First-principles data

* Nb2CN in Cmc21: r²SCAN+SOC (remark: doubtful: it includes the strain energy of another functional's geometry) ΔHf -0.82 eV atom⁻¹
* (100)-oriented SrAgTeF surface in P4/nmm, thickness t = 10.7 Å: DFT-HSE06 average nearest-neighbor distance ⟨dNN⟩ 2.608 Å, z_max − z_min of the slab's atomic positions 9.101 Å, min. internuclear distance 2.333 Å
* (0001)-oriented MnAu3 surface in P63/mmc, thickness t = 9.4 Å: DFT-PBEsol (remark: not the ground state) work function φ 4.90 eV
* ordered TaAs0.4P0.6 in P-6m2, point defect S_P (site 2 of 2), substitution level 1/9: GAM near-Fermi-level density of states (DOS, window half-width ≈ 0.4 eV) 0.187 states/eV per atom
* Ti2AlC MAX phase, point defect Au_Al, substitution level 1/8: DFT-r2SCAN lattice constant a 3.051 Å, unit-cell edge length c 13.77 Å, average of the 12 shortest interatomic distances from the doping site 2.974 Å, relative change in volume per atom 0.106 %
* ordered CdS0.2Se0.2Te0.6 in Cm: DFT-HSE06 ΔHf -0.65 eV atom⁻¹
* YRh2NiSi2 in Imma, neutral Rh-on-Si antisite, 36-atom cell: SOGGA near-Fermi-level density of states (DOS, window half-width ≈ 0.4 eV) 0.389 states/eV per atom
* SrRuP in P4/nmm, neutral point defect Ru_i, calculated in a cell of 24 atoms: optB88-vdW near-Fermi-level density of states (DOS, window half-width ≈ 0.4 eV) 0.548 states/eV per atom
* (110)-oriented MgTaPt2 surface in P4/mmm, thickness t = 8.1 Å: r²SCAN+SOC near-Fermi-level density of states (DOS, window half-width ≈ 0.2 eV) 0.602 states/eV per atom
* Ca2NiTe4O10Cl2 in P-1, neutral point defect Cl_i, calculated in a cell of 38 atoms: DFT-HSE06 (remark: doubtful) calculated widest band gap in the vicinity of the Fermi level 1.629 eV
* (100)-oriented Mn4FeNi5 surface in C2/m, thickness t = 11.5 Å: PBEsol+DMFT largest persistent d-electron local moment in the paramagnet 3.926 μB, largest instantaneous d-shell moment m_inst 4.004 μB
* Al7P2As5 in Imm2, neutral point defect V_P, calculated in a cell of 28 atoms: DFT-PBEsol (remark: doubtful) net magnetic moment of the simulation cell (spin only) 0.500 μB, maximum local spin moment 0.055 μB
* Pd10Au2In3Bi in Pmmm: DFT-r2SCAN avg. distance from Bi to its 12 NNs 2.890 Å
* MoTe2 in P-6m2: LAK me* 0.54 mₑ
* LiScC2O6 in R-3, neutral point defect V_C, 30-atom simulation cell, with respect to the elemental phases: DFT-PBEsol ΔEf 7.42 eV
* Sr8Ag in I4/mmm, (101) surface, 8.4 Å film: DFT-PBEsol calculated energy band gap 0.00 eV
* BaRh2GaAs in I4mm, (100) surface, 4.2 Å film: DFT (LDA) work function φ 4.37 eV
* (10-10)-oriented ScV2B6 surface in P6/mmm, thickness t = 9.1 Å: DFT-PBEsol surface energy γ 4.29 J/m^2
* ordered Hf0.5Ti2.5NbN4 in I4/mmm, point defect Fe_Ti (site 1 of 2), x_Fe = 10%: PBEsol+DMFT largest persistent d-electron local moment in the paramagnet 2.512 μB, largest instantaneous d-shell moment m_inst 2.671 μB
* MgCd2CuO4 in Cmmm: TPSS (remark: doubtful: it includes the strain energy of another functional's geometry) ΔHf -1.25 eV atom⁻¹
* Hf2CuGe, slab model of the (010) surface, ~8 Å thick, indexed on the ordered crystal's axes, outermost Cu replaced by Ni: DFT-HSE06 calculated energy band gap 0.00 eV
* (11-20)-oriented MgSc4C2S surface in P-6m2, thickness t = 6.7 Å: DFT (LDA) calculated energy band gap 0.00 eV
* Ge4SiC in I-4m2, Ga substituting for Ge (next to 2 C and 2 Ge), 1 in 20: DFT-r2SCAN substitution energy -0.31 eV
* Sr3PdGa3 in P-1, neutral H interstitial, 28-atom cell: DFT-r2SCAN near-Fermi-level density of states (DOS, window half-width ≈ 0.4 eV) 0.640 states/eV per atom